DFT results

r2SCAN on HSE06 geometries run on zinc-blende GaP (No. 216), Sb-on-Ga substitution, charge -1, spin 1/2, about C3v symmetry, nucleus: Ga with 4 P at 2.35 to 2.37 Å, 3.29 Å from the atom with the most spin, mean of 3 alike (remark: the isotropic part lacks core polarization; in a test radical the isotropic part was over 25% off the all-electron value) finished: A_iso(⁶⁹Ga) = -22.5 MHz, b(⁶⁹Ga) (axial hf term, A∥ = a + 2b) = 1.97 MHz